First-principles data

Compound  Space group  Functional  G [GPa]  E-modulus [GPa]  Lateral contraction ratio ν  Calculated density [g/cm^3]  Bulk modulus [GPa]  Universal anisotropy index A^U
La₃MgAlS₇  P6₃, No. 173  r²SCAN  31.0  79.0  0.28  4.13  57.8  0.73